DFT results

TM predicts that CaYSeS (R3m, rhombohedral) has a computed band gap of 0.00 eV.
LDA predicts that a film with its surfaces parallel to the (110) planes of CaScZnGa (about 7 Å thick, with La for the outermost Ca) has a work function of 3.53 eV.
r²SCAN predicts that the (001) surface of YGeBi (Cmcm) (8.3 Å film) has a work function of 3.70 eV.
r²SCAN predicts that the (100) surface of Ni4Cu5 (I4/mmm) (11.2 Å film) has a computed band gap of 0.00 eV.
r²SCAN gives Y3ZnAg2 (P-3m1) an energy of formation of -0.37 eV per atom.
HISS gives TaWO4 (Cm, monoclinic) a computed band gap of 0.00 eV.
r²SCAN gives the (110) TaCuZn2 surface (P4mm, tetragonal) (5.9 Å film) a work function of 4.38 eV.
r2SCAN+rVV10 predicts that Ta6W5Co (Immm) has a density of states within about 0.4 eV of the Fermi level of 0.595 states/eV per atom.
PET-MAD-S 1.6 (machine-learned potential) predicts that Zn2CdIn3P3Se3 (Cm) has a transverse speed of sound in a polycrystal of 2.293 km/s and an elastic Debye temperature of 260.1 K.
vdW-DF-cx gives IrRhCo2 (I-4m2, tetragonal) a density of states within about 0.2 eV of the Fermi level of 1.485 states/eV per atom, a mean Fermi velocity of 3.048 10⁵ m/s, a spin polarisation near the Fermi level of -8.36 % and a largest spin moment on one atom of 1.224 μB.
PET-OMat-S (machine-learned potential) gives a neutral Cd vacancy (V_{Cd}) (site 2 of 3) in MgCd6ZnSe8 (P-42m, tetragonal) (32-atom cell, from the pure elements) a defect formation energy of 3.25 eV.
HSE gives the (110) surface of Rb2PdF3Br (Amm2) (7.2 Å film) (remark: doubtful: the cells may differ in a second way, such as a distortion that only some of them made, so their differences needn't come from the stated change) a computed band gap of 3.73 eV.